With RPBE//r2SCAN+rVV10, we obtain for the etch step (*Ge)2GeBr2 + H2O(g) → (*Ge)GeBr2(OH) + *GeH (H2O breaking the Ge-Ge back bond; once the site has reacted with 1 Br2) on Ge(100)-2×1 with the dangling bond of every dimer atom saturated by one Br (1.28 nm² supercell) (remark: not checked against measurements; includes the strain of a crowded layer; one ligand starts as a bridge to another atom; other bonds change too) an energy change on forming the product from the separated reactants of 0.22 eV.
With r2SCAN on r2SCAN+rVV10 geometries, we obtain for the reaction Si-O + CH3OH → Si-OCH3 + H-O of one molecule with one Si-O bond in amorphous SiO2 with one OH group to six Si (modelled as Si36O75H6) (at one 1.62 Å bond picked as typical, with the attacked Si bonded to 4 O, and the leaving O to 2 Si at an angle of 128° to the bond) (remark: the same calculation in r2SCAN+rVV10 missed its lab check on reaction energies; the glass is a bond-switching model) a reaction energy ΔE referenced to the isolated molecule and the bare glass, negative if favorable of 0.99 eV.
With RPBE//rev-vdW-DF2, we obtain for the reaction ZrCpCl3* + Al(CH3)3* → Al(CH3)3Cl* + ZrCpCl2* on Al-terminated D023-ZrAl3(110) (remark: this method puts whole depositions too far uphill) a ΔE of reaction with adsorbates at infinite separation of -0.24 eV.
With optB88-vdW//rev-vdW-DF2, we obtain for the reaction HCOOH* → CHOH* + O* on Ru(10-15) precovered with 2.2 tmm per nm² (1.35 nm² cell, tmm: trimethylenemethane) (remark: not checked against measurements; the layer rearranges into a lower form than its reference; an adsorbed state may be short-lived; the layer has a lower arrangement that the search missed; the search may have missed a lower arrangement of the layer) a ΔE of reaction with adsorbates at infinite separation of -0.67 eV.
Calculations on the bond-breaking step that turns adsorbed SiFN(CH3)2 into adsorbed SiN(CH3)2 plus fluorine adatom on Co/Si-terminated CoSi2(110) with r2SCAN+rVV10//rev-vdW-DF2 (remark: not checked against measurements; the surface itself rearranges) yield a ΔE of reaction with adsorbates at infinite separation of -0.23 eV.
Calculations on CH3CH2I* → C2H5* + I* on Ir(111) precovered with 11.6 F/nm² (1.03 nm² surface supercell) with rev-vdW-DF2 (remark: not checked against measurements) yield a ΔE of reaction with adsorbates at infinite separation of -1.22 eV.
With rev-vdW-DF2, we obtain for the cyclo[CCHCHCHCHCH](a) → cyclo[CCCHCHCHCH](a) + H(a) step on a Mo5Si3(110) slab with Si termination (remark: not checked against measurements) a ΔE of reaction with adsorbates at infinite separation of -0.53 eV.
Calculations on the reaction Rh(CH2CHCH2)(CO)2* → Rh(CH2CHCH)(CO)2* + H* on Rh(100) with r2SCAN+rVV10//rev-vdW-DF2 (remark: this method puts whole depositions too far uphill) yield a ΔE of reaction with adsorbates at infinite separation of -0.26 eV.
Calculations on the reaction Hf(NH2)Cp2Cl* → HfCp2Cl* + NH2* on Hf/N-terminated HfN(100) with r2SCAN+rVV10//rev-vdW-DF2 (remark: this method puts whole depositions too far uphill) yield a ΔE of reaction with adsorbates at infinite separation of 0.42 eV.
Calculations on the reaction SiF(CH3)3* → SiF(CH3)2* + CH3* on W(110) with r2SCAN+rVV10//rev-vdW-DF2 (remark: not checked against measurements) yield a ΔE of reaction with adsorbates at infinite separation of -1.35 eV.
Calculations on the etch step (*N)2(*NH)Si(NH2) + HF(g) + NH3(g) → (*N)(*NH)SiF(NH2) + *NH + NH3(g) (HF breaking the Si-N back bond (to *N), with NH3 as the proton's relay) on β-Si3N4(0001) with 6.0 NH2 and 6.0 NH per nm² (1.50 nm² cell) with RPBE//r2SCAN+rVV10 (remark: not checked against measurements) yield a reaction energy at infinite separation of both reactants and products of 1.40 eV, an overall reaction energy at the most favorable site found, separated reactants to separated products of 0.04 eV and a reaction energy from the separated reactants to the adsorbed products, before desorption of 1.34 eV.
With rev-vdW-DF2, we obtain for adsorbed CF2C(O)CHC(CF3)O → adsorbed CF3C(O)CHC(CF)O + adsorbed F on η2-CuAl(001) with Al/Cu termination, lattice axes labelled so that b < c < a (remark: not checked against measurements) a ΔE of reaction with adsorbates at infinite separation of -1.80 eV.
Calculations on the step CH3OH* + I* → CH3O* + HI* on Mo(321) with a preadsorbed I coverage of 5.4 nm⁻² (1.11 nm² surface supercell) with optB88-vdW//rev-vdW-DF2 (remark: not checked against measurements) yield a ΔE of reaction with adsorbates at infinite separation of 0.19 eV.
Calculations on the reaction Ni(iPr-dad)2* + O* → Ni(CH3CH(CH3)NCHCHNC(CH3)CH3)(iPr-dad)* + OH* on Ni(111) (iPr-dad: 1,4-diisopropyl-1,4-diazabutadiene) with r2SCAN+rVV10//rev-vdW-DF2 (remark: this method puts whole depositions too far uphill; its magnetic state may differ from rev-vdW-DF2's; close to its periodic image, so may depend on the cell's size) yield a ΔE of reaction with adsorbates at infinite separation of -0.96 eV.
With HSE06-D3(BJ)//r2SCAN+rVV10, we obtain for the reaction O-AlMe2* + Me2NNH2 → O-AlMe(NHNMe2)* + CH4 (co-reactant's ligand exchange; following O-H* + AlMe3 → O-AlMe2* + CH4; the grafted Al is bonded to one O and one OH of the surface) on hydroxylated α-cristobalite SiO2(101) (single silanols, 4.9 OH/nm²) (1.63 nm² surface cell) (remark: not checked against measurements) an overall reaction energy at the most favourable site found (isolated reactants → isolated products) of -1.35 eV and a reaction energy from isolated reactants to adsorbed products (before desorption) of -0.96 eV.